DFT results

At the EAM (force field) level, the (0001) face of elemental magnesium (R-3m) (13.0 Å thick film) shows a specific surface energy of 0.35 J/m^2. Experimentally, Mg (P63/mmc) has a mean surface energy of 0.79 J/m².
At the GGA-PBE level, a neutral O vacancy (next to 2 Co, 3 Na and 1 Sn) in Na2CoSnO4 (C2/m) (32-atom cell, from the pure elements) shows a formation energy of 3.80 eV.
At the LDA level, ordered K<sub>1.5</sub>Na<sub>0.5</sub>Se (P-4m2) shows a reciprocal of the direction-averaged inverse hole effective mass of 2.598 m_0, a modulus of rigidity (Hill average) of 8.15 GPa, an isotropic Young's modulus in the Voigt–Reuss–Hill (VRH) scheme of 21.82 GPa, a largest normal-mode wavenumber at the simulation cell's Brillouin-zone center of 177.6 cm⁻¹ and an energy of mixing ΔE<sub>mix</sub> (reference states: K<sub>2</sub>Se and Na<sub>2</sub>Se, both in space group Fm-3m) of 29.14 meV atom⁻¹.
At the r2SCAN+D3(BJ) level, Sb4SSe2Te3 (Cm) shows a cell volume per atom of 29.5 A^3/atom.